Computed values

At the r2SCAN on HSE06 geometries level, a complex of a Zn-for-Al substitution and a Zr-for-Al substitution in wurtzite AlN (P63mc) (Q = +1, S = 1/2, point group ~Cs) shows a combined contribution of all aluminum atoms to the net spin magnetisation of 0.00 electrons, a combined contribution of all nitrogen atoms to the net spin magnetisation of 0.94 electrons, a combined contribution of all zinc atoms to the net spin magnetisation of 0.06 electrons and a combined contribution of all zirconium atoms to the net spin magnetisation of 0.00 electrons.